Computed values

HISS run on fluorine-on-oxygen substitutional defect in InGaZnO4 (amorphous, low density, 5.24 g/cm³), O site, originally CN = 3 with r(O–Ga) = 1.80, 1.87 Å and r(O–Zn) = 1.95 Å (remark: a learned potential made the glass; not checked against measurements; one site in one model; may include the glass's own relaxation) finished: Fermi level, counted upwards from the conduction band minimum, at which the ion takes two electrons and parts into a neutral O vacancy and a distant ion (charge +1) = 0.12 eV
DD-PBE0 run on substitutional F on the O site in amorphous Ga-Zn-O (Ga:Zn = 5:1), Ga–O bond distances of 1.87, 1.93 and 1.95 Å at this oxygen site before the defect is introduced (remark: a learned potential made the glass; not checked against measurements; one site in one model; includes a lasting rearrangement of the glass) finished: Fermi level, counted upwards from the conduction band minimum, at which the ion takes two electrons and parts into a neutral O vacancy and a distant ion (charge +1) = -0.41 eV
r2SCAN meta-GGA run on one F atom replacing one O atom in amorphous In-Ga-Zn oxide (In:Ga:Zn atomic ratio 1:1:4), in place of an O atom that was bonded to two Zn (1.97, 1.97 Å) and two In (2.08, 2.48 Å) (remark: a learned potential made the glass; not checked against measurements; one site in one model) finished: Fermi level, counted upwards from the conduction band minimum, at which the ion takes two electrons and parts into a neutral O vacancy and a distant ion (charge +1) = 0.69 eV
HISS run on substitutional Cl on the O site in amorphous In-Zn-O (In:Zn = 1:3), O site, d(O–Zn) = 1.97, 1.99, 2.06 Å and d(O–In) = 2.22 Å in the defect-free cell (remark: a learned potential made the glass; not checked against measurements; one site in one model) finished: Fermi level, counted upwards from the conduction band minimum, at which the ion takes two electrons and parts into a neutral O vacancy and a distant ion (charge +1) = 0.76 eV